Relaxed structures from a DFT study of CH2CH2OH adsorbed on Mo(110) precovered with 2.3 (Cp) per nm²

They can include metastable forms and reference structures, such as a clean host or a free molecule. Learned potentials proposed many of the starting structures, and made any amorphous part.

A slab (C22H25Mo100O), relaxed in rev-vdW-DF2 with the first 50 atoms held:
148
Lattice="13.6343 0 0 -4.5448 12.8545 0 0 0 22.5" pbc="T T F"
Mo 0 0 6
Mo 2.727 0 6
Mo 5.454 0 6
Mo 8.181 0 6
Mo 10.907 0 6
Mo -0.909 2.571 6
Mo 1.818 2.571 6
Mo 4.545 2.571 6
Mo 7.272 2.571 6
Mo 9.998 2.571 6
Mo -1.818 5.142 6
Mo 0.909 5.142 6
Mo 3.636 5.142 6
Mo 6.363 5.142 6
Mo 9.089 5.142 6
Mo -2.727 7.713 6
Mo 0 7.713 6
Mo 2.727 7.713 6
Mo 5.454 7.713 6
Mo 8.181 7.713 6
Mo -3.636 10.284 6
Mo -0.909 10.284 6
Mo 1.818 10.284 6
Mo 4.545 10.284 6
Mo 7.272 10.284 6
Mo 0.909 1.286 8.226
Mo 3.636 1.286 8.226
Mo 6.363 1.286 8.226
Mo 9.089 1.286 8.226
Mo 11.816 1.286 8.226
Mo 0 3.856 8.226
Mo 2.727 3.856 8.226
Mo 5.454 3.856 8.226
Mo 8.181 3.856 8.226
Mo 10.907 3.856 8.226
Mo -0.909 6.427 8.226
Mo 1.818 6.427 8.226
Mo 4.545 6.427 8.226
Mo 7.272 6.427 8.226
Mo 9.999 6.427 8.226
Mo -1.818 8.998 8.226
Mo 0.909 8.998 8.226
Mo 3.636 8.998 8.226
Mo 6.363 8.998 8.226
Mo 9.089 8.998 8.226
Mo -2.727 11.569 8.226
Mo 0 11.569 8.226
Mo 2.727 11.569 8.226
Mo 5.454 11.569 8.226
Mo 8.181 11.569 8.226
Mo 5.459 0.018 10.438
Mo 8.179 0.001 10.449
Mo -0.908 2.563 10.417
Mo 7.3 2.567 10.424
Mo 3.608 5.147 10.411
Mo 9.076 5.149 10.437
Mo 2.744 7.709 10.426
Mo -0.898 10.283 10.415
Mo 4.523 10.276 10.441
Mo 6.356 12.837 10.434
Mo 13.619 0.014 10.461
Mo 1.822 2.551 10.463
Mo 4.538 2.587 10.464
Mo 10.024 2.569 10.471
Mo 6.355 5.143 10.459
Mo 0.907 5.151 10.472
Mo 11.808 5.155 10.495
Mo -2.715 7.722 10.46
Mo 0.012 7.709 10.475
Mo 5.46 7.717 10.461
Mo 8.197 7.703 10.471
Mo 1.812 10.277 10.477
Mo 7.281 10.279 10.454
Mo 9.99 10.302 10.464
Mo -1.81 12.833 10.462
Mo 5.459 3.835 12.538
Mo 6.376 8.97 12.546
Mo -2.775 11.588 12.541
Mo 6.374 1.245 12.624
Mo 0.96 1.292 12.578
Mo -0.017 3.821 12.584
Mo 8.164 3.827 12.552
Mo 10.882 3.88 12.55
Mo 4.571 6.406 12.59
Mo 7.211 6.37 12.634
Mo -1.823 8.95 12.591
Mo 0.964 8.941 12.555
Mo 3.632 8.999 12.615
Mo 5.462 11.623 12.586
Mo 3.71 1.264 12.691
Mo 9.122 1.278 12.665
Mo 11.833 1.311 12.681
Mo 2.759 3.845 12.746
Mo 1.79 6.381 12.663
Mo 9.947 6.396 12.722
Mo 9.109 9.023 12.686
Mo -0.029 11.518 12.676
Mo 2.696 11.582 12.673
Mo 8.152 11.584 12.707
Mo -0.889 6.489 12.821
O 5.085 8.869 14.506
C 6.426 0.132 14.648
C 5.185 0.993 14.636
C 5.699 6.486 14.641
C -2.918 8.832 14.635
C 6.599 11.851 14.63
C 5.353 12.702 14.64
C 4.034 0.06 14.733
C 10.359 1.256 14.727
C 1.14 3.246 14.652
C 0.093 4.27 14.735
C 2.241 5.323 14.684
C 0.759 5.606 14.688
C -1.733 7.897 14.674
C 1.407 11.58 14.735
C 7.743 12.794 14.725
H 6.807 6.298 14.763
C -2.298 6.523 14.789
C 9.51 7.987 14.765
C 11.793 1.288 14.909
C 2.462 3.87 14.865
C 9.897 6.608 14.948
C -0.028 11.562 14.914
H 0.962 2.223 15.02
H 5.006 9.71 15.008
H 3.067 0.359 15.149
H 9.732 2.058 15.132
H 5.245 5.592 15.101
H 8.71 12.496 15.144
H 5.189 1.902 15.246
H 2.913 6.013 15.201
H 8.568 8.368 15.172
H -2.863 9.768 15.202
H 2.018 10.774 15.152
H 7.247 0.453 15.296
H -1.769 5.722 15.305
H -0.892 8.185 15.317
H 6.625 10.958 15.269
H 4.523 12.383 15.279
H 12.332 2.076 15.432
H -0.788 4.101 15.36
H 0.426 6.374 15.397
C 5.318 7.706 15.436
H -0.581 10.767 15.411
H 9.298 5.86 15.466
H 3.177 3.469 15.589
H 4.374 7.563 15.982
H 6.101 8.059 16.13

A slab (C22H25Mo100O), relaxed in rev-vdW-DF2 with the first 50 atoms held:
148
Lattice="13.6343 0 0 -4.5448 12.8545 0 0 0 22.5" pbc="T T F"
Mo 0 0 6
Mo 2.727 0 6
Mo 5.454 0 6
Mo 8.181 0 6
Mo 10.907 0 6
Mo -0.909 2.571 6
Mo 1.818 2.571 6
Mo 4.545 2.571 6
Mo 7.272 2.571 6
Mo 9.998 2.571 6
Mo -1.818 5.142 6
Mo 0.909 5.142 6
Mo 3.636 5.142 6
Mo 6.363 5.142 6
Mo 9.089 5.142 6
Mo -2.727 7.713 6
Mo 0 7.713 6
Mo 2.727 7.713 6
Mo 5.454 7.713 6
Mo 8.181 7.713 6
Mo -3.636 10.284 6
Mo -0.909 10.284 6
Mo 1.818 10.284 6
Mo 4.545 10.284 6
Mo 7.272 10.284 6
Mo 0.909 1.286 8.226
Mo 3.636 1.286 8.226
Mo 6.363 1.286 8.226
Mo 9.089 1.286 8.226
Mo 11.816 1.286 8.226
Mo 0 3.856 8.226
Mo 2.727 3.856 8.226
Mo 5.454 3.856 8.226
Mo 8.181 3.856 8.226
Mo 10.907 3.856 8.226
Mo -0.909 6.427 8.226
Mo 1.818 6.427 8.226
Mo 4.545 6.427 8.226
Mo 7.272 6.427 8.226
Mo 9.999 6.427 8.226
Mo -1.818 8.998 8.226
Mo 0.909 8.998 8.226
Mo 3.636 8.998 8.226
Mo 6.363 8.998 8.226
Mo 9.089 8.998 8.226
Mo -2.727 11.569 8.226
Mo 0 11.569 8.226
Mo 2.727 11.569 8.226
Mo 5.454 11.569 8.226
Mo 8.181 11.569 8.226
Mo 0.008 0.007 10.447
Mo 7.265 2.548 10.436
Mo -0.903 2.564 10.423
Mo 1.806 2.58 10.44
Mo 4.524 2.568 10.45
Mo 9.095 5.145 10.411
Mo 5.452 7.712 10.429
Mo 10.884 7.712 10.428
Mo -3.635 10.284 10.446
Mo -0.92 10.266 10.436
Mo 4.564 10.268 10.448
Mo 7.279 10.306 10.446
Mo 0.897 12.843 10.409
Mo 2.729 0.006 10.477
Mo 10.901 0.006 10.464
Mo 9.997 2.568 10.478
Mo -1.795 5.14 10.462
Mo 0.937 5.139 10.461
Mo 3.648 5.141 10.484
Mo 6.375 5.135 10.472
Mo 0.002 7.704 10.47
Mo 2.723 7.717 10.476
Mo 8.162 7.72 10.465
Mo 1.805 10.293 10.464
Mo 3.649 12.831 10.463
Mo 3.602 1.368 12.543
Mo 7.297 6.413 12.532
Mo 10.016 6.444 12.548
Mo 3.597 9.015 12.547
Mo 2.78 11.538 12.542
Mo 6.38 1.306 12.573
Mo 10.876 3.913 12.553
Mo -0.9 6.424 12.564
Mo 4.595 6.434 12.606
Mo -1.801 9.024 12.621
Mo 8.167 11.524 12.596
Mo 0.918 1.294 12.661
Mo 9.042 1.254 12.694
Mo 11.823 1.316 12.669
Mo -0.02 3.818 12.659
Mo 5.477 3.794 12.684
Mo 2.785 3.92 12.671
Mo 8.219 3.882 12.705
Mo 1.771 6.391 12.676
Mo 0.885 8.989 12.712
Mo 6.342 8.959 12.682
Mo 9.064 9.015 12.655
Mo -2.674 11.547 12.651
Mo 5.488 11.546 12.709
Mo 0.039 11.605 12.672
C 7.385 1.522 14.631
C 6.178 2.427 14.621
C 11.916 3.11 14.596
C 2.37 5.186 14.631
C -0.636 9.304 14.646
C -1.883 10.151 14.642
C 8.291 10.425 14.633
C 7.021 11.235 14.637
C 8.568 2.408 14.746
C 6.698 3.815 14.736
H 1.558 5.978 14.746
C 7.867 9.007 14.722
C 0.504 10.25 14.733
C -1.427 11.563 14.722
C -0.341 1.246 14.772
C 11.891 1.656 14.814
C 0.496 2.446 14.781
C -0.366 3.627 14.818
H 3.91 7.37 14.796
C 5.906 10.268 14.752
H 11.051 3.744 14.875
C 8.131 3.774 14.933
O 4.427 6.531 14.919
C 6.44 8.939 14.924
C 0.007 11.598 14.904
H 1.884 4.321 15.1
H 8.516 8.213 15.11
H 1.476 9.961 15.143
H -2.05 12.364 15.133
H -0.007 0.305 15.212
H 7.345 0.611 15.238
H 5.306 2.13 15.214
H 9.497 2.066 15.203
H 1.5 2.429 15.209
H 6.122 4.641 15.162
H 4.931 10.541 15.166
H -0.633 8.402 15.265
H -2.711 9.825 15.279
H 9.111 10.771 15.271
H 7 12.128 15.264
H 11.158 1.152 15.447
H -0.165 4.515 15.418
H 8.701 4.546 15.447
H 5.931 8.107 15.404
H 0.552 12.401 15.398
C 3.523 5.566 15.531
H 4.141 4.687 15.761
H 3.188 6.011 16.488

A slab (C22H25Mo100O), relaxed in rev-vdW-DF2 with the first 50 atoms held:
148
Lattice="13.6343 0 0 -4.5448 12.8545 0 0 0 22.5" pbc="T T F"
Mo 0 0 6
Mo 2.727 0 6
Mo 5.454 0 6
Mo 8.181 0 6
Mo 10.907 0 6
Mo -0.909 2.571 6
Mo 1.818 2.571 6
Mo 4.545 2.571 6
Mo 7.272 2.571 6
Mo 9.998 2.571 6
Mo -1.818 5.142 6
Mo 0.909 5.142 6
Mo 3.636 5.142 6
Mo 6.363 5.142 6
Mo 9.089 5.142 6
Mo -2.727 7.713 6
Mo 0 7.713 6
Mo 2.727 7.713 6
Mo 5.454 7.713 6
Mo 8.181 7.713 6
Mo -3.636 10.284 6
Mo -0.909 10.284 6
Mo 1.818 10.284 6
Mo 4.545 10.284 6
Mo 7.272 10.284 6
Mo 0.909 1.286 8.226
Mo 3.636 1.286 8.226
Mo 6.363 1.286 8.226
Mo 9.089 1.286 8.226
Mo 11.816 1.286 8.226
Mo 0 3.856 8.226
Mo 2.727 3.856 8.226
Mo 5.454 3.856 8.226
Mo 8.181 3.856 8.226
Mo 10.907 3.856 8.226
Mo -0.909 6.427 8.226
Mo 1.818 6.427 8.226
Mo 4.545 6.427 8.226
Mo 7.272 6.427 8.226
Mo 9.999 6.427 8.226
Mo -1.818 8.998 8.226
Mo 0.909 8.998 8.226
Mo 3.636 8.998 8.226
Mo 6.363 8.998 8.226
Mo 9.089 8.998 8.226
Mo -2.727 11.569 8.226
Mo 0 11.569 8.226
Mo 2.727 11.569 8.226
Mo 5.454 11.569 8.226
Mo 8.181 11.569 8.226
Mo 5.451 0.011 10.43
Mo 10.929 0.019 10.438
Mo 7.285 2.548 10.427
Mo -0.899 2.594 10.441
Mo 1.828 2.558 10.447
Mo 0.91 5.121 10.436
Mo 9.074 5.133 10.44
Mo 3.616 5.153 10.436
Mo 10.906 7.705 10.414
Mo 4.557 10.287 10.416
Mo -4.538 12.841 10.441
Mo 4.543 2.576 10.461
Mo 10.001 2.573 10.454
Mo 6.345 5.146 10.464
Mo 11.809 5.155 10.472
Mo 0.006 7.703 10.473
Mo 2.714 7.707 10.478
Mo 5.468 7.706 10.472
Mo 8.199 7.712 10.467
Mo -0.913 10.268 10.457
Mo 1.808 10.29 10.492
Mo 7.25 10.291 10.463
Mo 9.976 10.282 10.461
Mo -1.803 12.837 10.472
Mo 3.652 12.836 10.472
Mo 9.049 9.038 12.541
Mo 2.704 11.588 12.549
Mo 0.953 1.286 12.557
Mo 3.71 1.272 12.619
Mo 6.387 1.32 12.563
Mo 11.801 1.291 12.599
Mo 2.714 3.845 12.59
Mo 0.016 3.898 12.6
Mo 5.464 3.856 12.551
Mo 8.222 3.862 12.623
Mo -0.844 6.42 12.557
Mo -1.777 9.017 12.589
Mo 3.676 9.038 12.57
Mo 6.372 8.951 12.587
Mo 9.11 1.264 12.664
Mo 10.901 3.888 12.67
Mo 7.308 6.365 12.691
Mo 1.83 6.505 12.686
Mo 10.033 6.471 12.676
Mo -2.749 11.533 12.681
Mo 0.024 11.606 12.717
Mo 5.449 11.563 12.681
Mo 8.167 11.611 12.701
Mo 4.535 6.377 12.769
Mo 0.852 8.971 12.831
C 1.302 2.859 14.348
H 3.371 3.822 14.527
C 11.967 0.131 14.644
C 10.762 1.029 14.65
H 0.997 1.792 14.615
C 9.277 4.18 14.647
C 8.058 5.071 14.637
C 4.582 8.188 14.649
C -2.046 10.085 14.635
C 9.58 0.134 14.728
C 10.451 5.087 14.734
C 2.968 6.479 14.708
C 8.564 6.463 14.739
C 2.223 7.788 14.686
C 3.275 8.85 14.72
C -0.768 9.282 14.676
C 6.909 11.599 14.742
C 0.337 10.276 14.798
C -1.656 11.503 14.763
O 3.395 1.784 14.943
H 4.367 2.003 14.923
H 0.542 3.482 14.884
C 9.998 6.447 14.917
C 4.415 6.738 14.883
C -0.23 11.601 14.945
C 5.473 11.623 14.912
C 2.673 3.034 15
H 5.492 8.689 15.019
H 8.613 0.463 15.126
H 11.414 4.769 15.147
H 12.833 0.422 15.245
H 7.195 4.768 15.238
H 7.963 7.28 15.151
H -2.912 9.719 15.197
H 7.506 10.78 15.155
H -2.323 12.276 15.158
H 10.799 1.924 15.277
H 9.244 3.295 15.29
H 2.52 5.649 15.259
H -0.758 8.39 15.314
H 3.144 9.752 15.323
H 1.26 10.052 15.33
H 10.571 7.231 15.411
H 1.399 7.855 15.407
H 4.901 10.854 15.427
H 0.268 12.416 15.466
H 5.021 6.206 15.621
H 2.601 3.368 16.052

A slab (C22H25Mo100O), relaxed in rev-vdW-DF2 with the first 50 atoms held:
148
Lattice="13.6343 0 0 -4.5448 12.8545 0 0 0 22.5" pbc="T T F"
Mo 0 0 6
Mo 2.727 0 6
Mo 5.454 0 6
Mo 8.181 0 6
Mo 10.907 0 6
Mo -0.909 2.571 6
Mo 1.818 2.571 6
Mo 4.545 2.571 6
Mo 7.272 2.571 6
Mo 9.998 2.571 6
Mo -1.818 5.142 6
Mo 0.909 5.142 6
Mo 3.636 5.142 6
Mo 6.363 5.142 6
Mo 9.089 5.142 6
Mo -2.727 7.713 6
Mo 0 7.713 6
Mo 2.727 7.713 6
Mo 5.454 7.713 6
Mo 8.181 7.713 6
Mo -3.636 10.284 6
Mo -0.909 10.284 6
Mo 1.818 10.284 6
Mo 4.545 10.284 6
Mo 7.272 10.284 6
Mo 0.909 1.286 8.226
Mo 3.636 1.286 8.226
Mo 6.363 1.286 8.226
Mo 9.089 1.286 8.226
Mo 11.816 1.286 8.226
Mo 0 3.856 8.226
Mo 2.727 3.856 8.226
Mo 5.454 3.856 8.226
Mo 8.181 3.856 8.226
Mo 10.907 3.856 8.226
Mo -0.909 6.427 8.226
Mo 1.818 6.427 8.226
Mo 4.545 6.427 8.226
Mo 7.272 6.427 8.226
Mo 9.999 6.427 8.226
Mo -1.818 8.998 8.226
Mo 0.909 8.998 8.226
Mo 3.636 8.998 8.226
Mo 6.363 8.998 8.226
Mo 9.089 8.998 8.226
Mo -2.727 11.569 8.226
Mo 0 11.569 8.226
Mo 2.727 11.569 8.226
Mo 5.454 11.569 8.226
Mo 8.181 11.569 8.226
Mo 10.902 0.011 10.434
Mo 4.546 2.566 10.421
Mo 10.006 2.562 10.433
Mo 3.635 5.12 10.431
Mo 11.803 5.125 10.45
Mo -0.004 7.723 10.421
Mo 8.2 7.72 10.438
Mo 9.986 10.276 10.408
Mo -1.838 12.85 10.44
Mo 5.451 0.013 10.461
Mo -0.897 2.568 10.457
Mo 1.809 2.574 10.48
Mo 7.287 2.557 10.466
Mo 6.342 5.137 10.453
Mo 9.071 5.134 10.453
Mo 0.894 5.164 10.451
Mo -2.709 7.703 10.462
Mo 2.742 7.712 10.479
Mo 5.464 7.722 10.49
Mo -0.915 10.276 10.457
Mo 1.804 10.295 10.476
Mo 4.525 10.294 10.46
Mo 7.237 10.293 10.481
Mo 3.655 12.843 10.457
Mo 9.069 12.85 10.457
Mo 6.395 1.293 12.545
Mo 2.692 3.914 12.536
Mo 1.849 6.407 12.543
Mo 9.123 9.023 12.524
Mo 11.827 1.27 12.639
Mo 8.161 3.844 12.589
Mo 5.493 3.913 12.613
Mo 10.934 3.917 12.605
Mo -1.79 9.037 12.553
Mo 0.93 9.039 12.65
Mo 3.583 8.974 12.619
Mo 6.292 8.956 12.622
Mo 8.181 11.487 12.571
Mo -2.722 11.613 12.617
Mo 2.668 11.6 12.633
Mo 0.924 1.259 12.689
Mo 9.104 1.309 12.69
Mo 3.673 1.361 12.671
Mo -0.044 3.897 12.689
Mo 10.037 6.416 12.683
Mo -0.878 6.499 12.674
Mo 7.357 6.475 12.667
Mo -0.071 11.59 12.681
Mo 5.456 11.582 12.735
Mo 4.49 6.369 12.761
C 6.828 4.928 14.538
C 12.094 4.218 14.636
C 5.31 5.048 14.628
C 10.825 5.04 14.647
C 2.187 8.892 14.606
C -1.581 11.904 14.632
C 7.059 12.168 14.585
C -2.824 12.771 14.638
C 2.197 1.319 14.74
C -0.419 5.181 14.745
C 11.259 6.455 14.74
C 6.281 7.211 14.716
H 3.281 8.597 14.693
C -0.425 12.839 14.716
C 9.495 0.267 14.819
C 11.816 0.771 14.774
C 10.472 1.35 14.778
C 7.386 6.266 14.818
C 3.633 1.333 14.906
C -0.942 6.512 14.922
C 4.999 6.481 14.854
O 2.633 11.291 14.937
H 7.848 11.452 14.898
C 5.652 11.826 14.89
H 7.33 4.061 15.002
H 3.605 11.126 14.963
H 10.624 7.25 15.146
H 1.701 8.016 15.079
H 6.382 8.239 15.1
H 0.547 12.555 15.129
H 1.587 2.118 15.172
H 10.253 2.32 15.221
H 4.728 4.319 15.205
H 0.558 4.906 15.152
H 8.508 0.411 15.261
H 12.121 3.321 15.262
H 9.998 4.698 15.281
H -1.591 11.012 15.268
H -3.656 12.451 15.272
H 12.61 1.16 15.418
H 4.192 2.121 15.406
H 8.28 6.433 15.42
H -0.413 7.335 15.399
C 1.992 10.106 15.496
H 4.251 6.785 15.593
H 0.927 10.361 15.597
H 5.412 11.062 15.64
H 2.413 9.975 16.512
